Simulation summary

- Nb2TiC3 (space group Immm): DFT (LDA) near-Fermi-level density of states (DOS, window half-width ≈ 0.2 eV) 0.336 states/eV per atom
- Cu3AsSe4 (space group I-42m), +1.5% shear strain between [110] and [001]: optB88-vdW near-Fermi-level density of states (DOS, window half-width ≈ 0.2 eV) 0.316 states/eV per atom
- Pt3Pb (space group Pm-3m), on the lattice of Pt3Al: DFT-PBEsol near-Fermi-level density of states (DOS, window half-width ≈ 0.2 eV) 0.256 states/eV per atom, average Fermi velocity 3.599 10⁵ m/s
- Fe2CoNi3 (space group P2/m): hybrid DFT (HSE06) (remark: doubtful: the cell isn't fully relaxed) near-Fermi-level density of states (DOS, window half-width ≈ 0.2 eV) 0.347 states/eV per atom, degree of spin polarisation around EF -41.82 %, max. atomic spin moment ms 3.360 μ_B